orthorhombic Sn2Si3 [Imm2, No. 44], under an applied pressure of 6 GPa; hybrid DFT (HSE06); calculated energy band gap: 0.00 eV
monoclinic CsRb7Te4 [Pm, No. 6]; DFT-PBEsol; V/N: 45.6 Å3/atom